{"formula": "PtCa3Ba", "sg": "Pm-3m, #221", "xc": "r2SCAN", "5d-projected local density of states at the Fermi level per eV per barium atom": 1.12, "3d-projected local density of states at the Fermi level per eV per calcium atom": 0.35, "5d-projected local density of states at the Fermi level per eV per platinum atom": 0.049}
{"formula": "Mn3C2", "sg": "Pnma, #62", "xc": "r2SCAN", "3d-projected local density of states at the Fermi level per eV per manganese atom": 0.61, "2p-projected local density of states at the Fermi level per eV per carbon atom": 0.18}
{"formula": "ordered PdSn0.5Ge0.5", "sg": "P21/m, #11", "xc": "r2SCAN", "4d-projected local density of states at the Fermi level per eV per palladium atom": 0.18, "5s-projected local density of states at the Fermi level per eV per tin atom": 0.079, "5p-projected local density of states at the Fermi level per eV per tin atom": 0.28, "4s-projected local density of states at the Fermi level per eV per germanium atom": 0.091, "4p-projected local density of states at the Fermi level per eV per germanium atom": 0.30}
{"formula": "RuLa3Ca", "sg": "Pm-3m, #221", "xc": "r2SCAN", "3d-projected local density of states at the Fermi level per eV per calcium atom": 0.36, "5d-projected local density of states at the Fermi level per eV per lanthanum atom": 0.90, "4f-projected local density of states at the Fermi level per eV per lanthanum atom": 0.072, "4d-projected local density of states at the Fermi level per eV per ruthenium atom": 0.13}